Simulation summary

La4Ir2F (Fd-3m) by r2SCAN meta-GGA -> electric field gradient Vzz at La -9.15 ×10²¹ V/m², EFG asymmetry (La) 0.00, absolute value of eQV_zz/h at the lanthanum nucleus 45.6 MHz, highest nuclear quadrupole resonance frequency of lanthanum 9.77 MHz, electric field gradient Vzz at F 0.00 ×10²¹ V/m²